First-principles data

Crystal; Symmetry; Case; Functional; Remark; Result
baddeleyite-type hafnia; -; missing O atom, O site in a shell of 4 Hf, mean radius 2.20 Å, charge states 0 and -1 with net moments of 0 μB and 1 μB respectively; r2SCAN; "from an extrapolated curve; such barriers missed their lab check, and real ones can be far lower"; "classical capture barrier from the configuration-coordinate curves (electron capture at charge 0) 0.11 eV; Marcus capture barrier (electron capture at charge 0) 0.12 eV"
4H-SiC; P63mc; vacancy of C, on the quasi-cubic site of C, net spin 0 μB at charge 0 and 1 μB at charge -1; r2SCAN; "a lower electronic state was found; one charge is never the lowest (negative U); the carrier changes its orbital on the way; from an extrapolated curve; such barriers missed their lab check, and real ones can be far lower"; classical capture barrier from the configuration-coordinate curves (electron capture at charge 0) 0.03 eV
β-Si3N4; P63/m; vacancy of N next to a vacancy of Si, on the N site with 3 Si neighbours at a mean 1.73 Å, net spin 3 μB at charge +2 and 2 μB at charge +1; DD-r²SCAN; "the same atoms are lower as another defect; the spin is unsure; a real capture probably passes through an excited state; from an extrapolated curve; such barriers missed their lab check, and real ones can be far lower"; classical capture barrier from the configuration-coordinate curves (hole capture at charge +1) 0.01 eV
diamond cubic silicon; -; Fe in an interstitial position, spin state with total moment 3 μB for defect charge +1 and 2 μB for defect charge 0; HSE06; "this level is far from its measurements; from an extrapolated curve; such barriers missed their lab check, and real ones can be far lower"; classical capture barrier from the configuration-coordinate curves (hole capture at charge 0) 1.11 eV
wurtzite gallium nitride; -; Ru-for-Ga substitution, spin state with total moment 0 μB for defect charge +1 and 1 μB for defect charge 0; r2SCAN; such barriers missed their lab check, and real ones can be far lower; "classical capture barrier from the configuration-coordinate curves (electron capture at charge +1) 0.02 eV; Marcus capture barrier (electron capture at charge +1) 0.02 eV; classical capture barrier from the configuration-coordinate curves (hole capture at charge 0) 0.91 eV; Marcus capture barrier (hole capture at charge 0) 0.87 eV"
β-gallium(III) oxide; -; vacancy–vacancy defect pair (V_{O}–V_{O}), 3-fold Ga-coordinated O site (mean distance 1.87 Å) and 3-fold Ga-coordinated O site (mean distance 1.87 Å), total magnetic moment 1 μB for q = +1 and 0 μB for q = 0, metastable configuration for q = +1; DD-r²SCAN; "one charge is never the lowest (negative U); such barriers missed their lab check, and real ones can be far lower"; "classical capture barrier from the configuration-coordinate curves (electron capture at charge +1) 0.32 eV; Marcus capture barrier (electron capture at charge +1) 0.34 eV"
α-quartz silica; -; vacancy–vacancy defect pair (V_{Si}–V_{O}), μ_tot(q = +2) = 0 μB, μ_tot(q = +1) = 1 μB, q = +2 in a metastable atomic configuration; DD-r²SCAN; "a lower electronic state was found; it has rearranged away from the named sites; one charge is never the lowest (negative U); an unsure charge correction; the carrier changes its orbital on the way; one vibration describes it poorly; such barriers missed their lab check, and real ones can be far lower"; "classical capture barrier from the configuration-coordinate curves (hole capture at charge +1) 0.74 eV; Marcus capture barrier (hole capture at charge +1) 0.12 eV"